{"compound": "Na5NiSO2", "space_group": "P4/mmm", "system": "+2% biaxial strain in the (100) plane", "method": "PBE", "magnetization M [μB per atom]": 0.11}
{"compound": "CoO", "space_group": "I-4m2", "method": "PBE", "magnetization M [μB per atom]": 0.00}
{"compound": "Au2CoSn", "space_group": "Fm-3m", "method": "r²SCAN", "magnetization M [μB per atom]": 0.52}
{"compound": "MnFe3Ge8", "space_group": "C222", "method": "r²SCAN", "magnetization M [μB per atom]": 0.47}
{"compound": "Fe₂HgCd", "space_group": "Fm3̄m", "method": "PBE", "remark": "not the ground state", "magnetization M [μB per atom]": 0.00}
{"compound": "SrMn₂Si₂", "space_group": "P4mm", "method": "PBEsol", "magnetization M [μB per atom]": 0.89}
{"compound": "Zn₂TiMnO₆", "space_group": "P4/mmm", "system": "in the unit cell of Cd₂TiMnO₆", "method": "PBE", "magnetization M [μB per atom]": 0.31}
{"compound": "Mn₂CuSi₄", "space_group": "Cmcm", "method": "PBE", "magnetization M [μB per atom]": 0.23}
{"compound": "VMn2Tl", "space_group": "Fm-3m", "method": "r²SCAN", "remark": "doubtful", "magnetization M [μB per atom]": 1.24}
{"compound": "YFeO3", "space_group": "P63/mmc", "system": "+3% biaxial strain in the (0001) plane", "method": "r²SCAN", "remark": "not the ground state", "magnetization M [μB per atom]": 1.00}
{"compound": "VSSe", "system": "sheet, +0.5% biaxial strain in its plane", "method": "PBE+U", "magnetization M [μB per atom]": 0.33}
{"compound": "La2Co2AlAs", "space_group": "P4mm", "method": "WC", "magnetization M [μB per atom]": 0.15}
{"compound": "Rb2Ti3CrO9", "space_group": "C2/m", "method": "r²SCAN", "magnetization M [μB per atom]": 0.00}
{"compound": "Sr₂ZrRuO₆", "space_group": "I4/m", "system": "(001) biaxial strain, ε = +2%", "method": "PBEsol", "magnetization M [μB per atom]": 0.20}
{"compound": "TaTi₄N₅", "space_group": "P6̄m2", "method": "PBEsol", "remark": "doubtful", "magnetization M [μB per atom]": 0.16}
{"compound": "Pb₃ZrRu₂O₉", "space_group": "Cmmm", "method": "HSE06", "magnetization M [μB per atom]": 0.27}